formula & space group & system & functional & result \\
\hline
TiGe & F$\bar{4}$3m, No. 216 & - & PET-OMAD-S (machine-learned potential) & volume 24.0 Å³ per atom \\
Mg$_2$SnGeN$_4$ & Pc, No. 7 & +1% biaxial strain in the (001) plane & PET-OMat-S (machine-learned potential) & energy relative to the unstrained cell 1.978 meV/atom; mean in-plane stress, positive in tension 2.384 GPa \\